DFT results

1. InAlP2 (P-4m2), Ag on In's site: DD-RSH-CAM dNN(Ag–P) at q = +1 2.50 Å, displacement of Ag from the lattice site in charge state +1 0.03 Å, dNN(Ag–P) at q = 0 2.51 Å, displacement of Ag from the lattice site in charge state 0 0.01 Å, dNN(Ag–P) at q = -1 2.50 Å, displacement of Ag from the lattice site in charge state -1 0.02 Å